Pb3SiO8 in Immm by PBEsol+D3(BJ) (remark: doubtful: it includes the strain energy of another functional's geometry) => formation energy from the elements -1.22 eV per atom
TiTaWMo in Cmm2 by r2SCAN+SOC => formation energy from the elements -0.04 eV per atom
SrAlPt₂Ga₄ in Amm2 by PBEsol => formation energy from the elements -0.54 eV per atom
LaTiSi₃ in P6₃/mmc by PET-OMAD-S (machine-learned potential) => formation energy from the elements -0.68 eV per atom
CaNiAsN in P4/nmm by HSE06 => formation energy from the elements -0.66 eV per atom
CaZnIn in C2/m by PET-MAD-S 1.6 (machine-learned potential) => formation energy from the elements -0.47 eV per atom
Ga₂AlBi₃ in Pmm2 by HSE06 (remark: doubtful: it includes the strain energy of another functional's geometry) => formation energy from the elements -0.04 eV per atom
RuRh₃ in I4/mmm by optPBE-vdW => formation energy from the elements 0.02 eV per atom
AlInSi₂O₇ in C2 by SCAN (remark: doubtful: it includes the strain energy of another functional's geometry) => formation energy from the elements -2.87 eV per atom
NaAg₃Sr₂S₄ in Cm by BEEF-vdW => formation energy from the elements -1.13 eV per atom
La₄BiSbO₄ in Cmmm by r2SCAN => formation energy from the elements -2.95 eV per atom
TiWRu6 in P4/mmm by LDA (remark: doubtful: it includes the strain energy of another functional's geometry) => formation energy from the elements -0.11 eV per atom
Ni₂AuSn in Cmcm by r2SCAN => formation energy from the elements -0.05 eV per atom
Sr₂Au in Pnnm by MS-PBEl => formation energy from the elements -0.55 eV per atom
CaMgLaWO6 in Cm by HSE06 => formation energy from the elements -2.60 eV per atom
MgPb₂SSe₂ in P3m1 by PET-OMat-S (machine-learned potential) => formation energy from the elements -0.76 eV per atom